Computed values

orthorhombic CaVO3 (Pnma) was studied in r²SCAN+U, where its maximum on-site magnetic moment equals 0.75 μ_B, its saturation magnetisation μ_0M_s equals 0.00 T and its ferromagnetic stabilization energy relative to the lowest competing magnetic order equals -35 meV per magnetic atom.
Within DFT-r2SCAN, ThCo2 (P42/mmc) is found to have a maximum on-site magnetic moment of 1.64 μ_B, a saturation magnetisation μ_0M_s of 0.00 T, an abs((N_↑ − N_↓)/(N_↑ + N_↓)) at EF of 0.00 % and a ferromagnetic stabilization energy relative to the lowest competing magnetic order of -8.5 meV per magnetic atom.